DFT results

At the rev-vdW-DF2 level, the reaction CH3CH2I* → C2H5* + I* on Ru(0001) precovered with 4.9 C2H5 per nm² (1.02 nm² cell) (remark: this method missed its lab check on clean surfaces' barriers; the layer has a lower arrangement that the search missed; the program warned about an electronic state; the search may have missed a lower arrangement of the layer; any barrier to entering the layer is left out) shows an E_TS relative to the gas-phase reactant of -0.43 eV. At the rev-vdW-DF2 level, the surface reaction NH3_ads → NH2_ads + H_ads on Rh(111) with 3.0 × 10¹⁴ cm⁻² of preadsorbed PF3 (supercell area of 1.01 nm²) (remark: this method missed its lab check on clean surfaces' barriers; any barrier to entering the layer is left out) shows an E_TS relative to the gas-phase reactant of 0.14 eV. According to RPBE//rev-vdW-DF2, SiH(CH3)3* → Si(CH3)3* + H* on Cp-precovered Mo(110) (2.3 Cp/nm²) (supercell area of 1.75 nm²) (remark: any barrier to entering the layer is left out) has an E_TS relative to the gas-phase reactant of 0.85 eV. At the optB88-vdW//rev-vdW-DF2 level, the reaction Ir(C2H4)2(Cp)* → Ir(C2H4)(Cp)* + C2H4* on Ir(111) precovered with 7.4 O per nm² (supercell area of 1.61 nm²) (remark: the same calculation in rev-vdW-DF2 missed its lab check on clean surfaces' barriers; the barrier may be far too high, as the path may not begin at the reactant's lowest pose; any barrier to entering the layer is left out; DFT didn't follow the whole path) shows an E_TS relative to the gas-phase reactant of -0.40 eV.